Simulation summary

At the r2SCAN+SOC level, Zn on the Li site (Zn_{Li}) in LiAg₃ in P6₃/mmc (16.7% Zn-doped, under +3% (0001) epitaxial strain) (remark: doubtful) shows a DOS within ~0.4 eV of E_F of 0.239 states/eV per atom. At the PBE+D3(BJ) level, ordered Cd₀.₇₅Zn₀.₂₅Te₀.₇₅Se₀.₂₅ in R3m (remark: doubtful: it includes the strain energy of another functional's geometry) shows an alloy formation enthalpy from the P4̄3m parent compounds Cd₃ZnTe₄ and Cd₃ZnSe₄ of 10.50 meV atom⁻¹. At the WC level, Sc₃Ga₂AlN₆ in Cm shows a harmonic mean of the directional hole effective masses of 0.756 m_e. According to HSE06@PBE, a 2D form of BiSbSe₂Te in R3m (1L nanosheet) has a VBM depth below vacuum of 5.8 eV. According to PBE, ordered Ta₀.₂₅Nb₀.₇₅N(112̄0) in P6̄m2 (slab thickness = 6.0 Å) has a surface energy of 2.5 J m⁻². At the PBE level, a neutral H interstitial (Hᵢ) in ordered Mg₀.₅Zn₀.₅S₀.₅Se₀.₅ in P3m1 (pure-element reservoirs, 36-atom supercell) shows a formation energy E_f of 1.8 eV. According to PBE, zinc-blende GaSb(110) (slab thickness = 17.6 Å) has an average nearest-neighbor distance of 2.680 Å, a slab thickness d between the centres of the outermost atoms of 15.91 Å and a minimum interatomic distance of 2.660 Å. At the PBE level, MgSiAs₂(010) in Pna2₁ (slab thickness = 12.6 Å) shows a surface energy of 0.5 J m⁻².